Calculated properties

Within PBEsol ΔSCF on r2SCAN+rVV10 geometries, a Si atom (in a molecule with no bond to the surface; bonded to O and 3 C) of intact adsorbed SiMe3(OMe) on Si(100)-(2×1), with one OH and one H on each dimer, and every OH on the same side of the row (coverage 0.85 per nm²) (remark: its lab check passed, but had no case like this; the surface is metastable, as it has a lower form) is found to have a Si 2p3/2 BE (vs. E_vac of the adsorbate-free surface, one-point calibration to experiment) of 106.16 eV and a Si 2p3/2 CLS relative to the substrate component of 2.45 eV. Within HSE06 ΔSCF on r2SCAN+rVV10 geometries, a surface Si atom (bonded to Cl and Ge, and to F and Cl of the adsorbate; 0.1 Å above the adsorbate-free surface's top heavy atom) beside reacted ClF3 (split into Cl (on Si) and 3 × F (on Si)) on Si0.5Ge0.5(100)-(2×1), with one Cl on each dimer atom (coverage 0.82 per nm²) (remark: one random arrangement of the alloy; other products may be lower) is found to have a Si 2p3/2 BE (vs. E_vac of the adsorbate-free surface, one-point calibration to experiment) of 108.26 eV and a Si 2p3/2 CLS relative to the substrate component of 2.83 eV.